* chalcopyrite silver indium telluride: r2SCAN+rVV10 calculated energy band gap 0.6 eV [expt.: band gap = 0.95 eV (chalcopyrite, thermal gap at 0 K)]